First-principles data

We ran the study of adsorption in HSE06+D4 (starting from r2SCAN's structures) on PdAuPb(010) surface (space group Cmcm, #63) and found that its adsorption energy of C by HSE06+D4 is 4.68 eV, its adsorption energy of CH3 by HSE06+D4 is 1.32 eV and its adsorption energy of C less that of CH3 by HSE06+D4 is 3.36 eV.
When Zr2ZnSb3 (space group P-4m2) is calculated with r2SCAN meta-GGA, the volume is 22.6 Å³/atom.